Calculated properties

hexagonal Pd₂Ge, (0001) biaxial strain, ε = +3%
functional: HSE06
density of states within about 0.2 eV of the Fermi level: 0.191 states/eV per atom
energy relative to the unstrained cell: 8.448 meV/atom
mean in-plane stress, positive in tension: 2.528 GPa